Calculated properties

We ran GGA-PBEsol on a (001)-oriented film of Au3Ga2Al (~10 Å slab cut parallel to {001} of the tetragonal parent structure, with Ag occupying the outermost Au sites) and found that its mean distance to the nearest neighbour is 2.604 Å, its height between the outermost atoms is 8.693 Å and its distance from a replaced site to the nearest atom of the rest of the film is 2.540 Å.
When ZrTaW4 (P6_3mc) is calculated with GGA-PBEsol, the bulk modulus is 247 GPa.
We ran LDA on the (010) facet of ordered CdS0.25Se0.75 (C2/m) (7.9 Å thin film) and found that its electron affinity is 5.2 eV.
When the (001) facet of CaSnF6 (Fm-3m) (4.2 Å thin film) is calculated with HSE12s, the calculated smallest direct gap is 8.303 eV.
When Pb_Bi in BiTlF6 (R-3) (1/4 substitution) is calculated with HSE (remark: doubtful: it includes the strain energy of another functional's geometry), the substitution energy is 1.8 eV.
When Au4In3Sb3 (P3m1) is calculated with MACE-MPA-0 (machine-learned potential), the lowest optical phonon at the zone centre (negative if imaginary) is 17.30 cm⁻¹.
We ran TPSS on Si substituting for P in B4N3P (Amm2) (1 in 8) (remark: doubtful: it includes the strain energy of another functional's geometry) and found that its substitution energy is 2.5 eV.
We ran HISS on the (100) surface of RbAuSe (Cmcm) (13.5 Å film) and found that its calculated smallest direct gap is 2.904 eV.
When Ta2WMo (F-43m) is calculated with GGA-PBEsol, the density of states within about 0.4 eV of the Fermi level is 0.708 states/eV per atom.
When Te_Sb (site 2 of 8) in ordered Ga0.625Al0.375Sb (Cm) (1/24 substitution) is calculated with GGA-PBEsol (remark: doubtful), the substitution energy is 0.2 eV.
When Cu substituting for Sn in Cd2SnO4 (Pbam) (1 in 4) is calculated with PBEsol+DMFT, the largest lasting moment of a d shell in the paramagnet is 0.326 μB and the largest instantaneous moment of a d shell is 0.959 μB.
When the (100) surface of HfNi8 (I4/mmm) (7.6 Å film) is calculated with PET-OMat-S (machine-learned potential), the surface energy is 2.4 J/m².
When B substituting for Si (site 2 of 2) in Ge4Si (Cm) (1 in 6) is calculated with PET-MAD-S 1.6+D3(BJ) (machine-learned potential), the substitution energy is 0.5 eV.
We ran LDA on the (100) facet of zircon-type ytterbium vanadate (7.0 Å thin film) (remark: doubtful: it includes the strain energy of another functional's geometry) and found that its surface energy is 0.7 J/m².
When the (001) surface of HfTi5In6 (Immm) (19.0 Å film) is calculated with HSE12, the calculated band gap is 0.0 eV.
When V_Cu^{0} in CuPtSb (F-43m) (supercell of 24 atoms) is calculated with r2SCAN+SOC, the density of states within about 0.4 eV of the Fermi level is 0.481 states/eV per atom.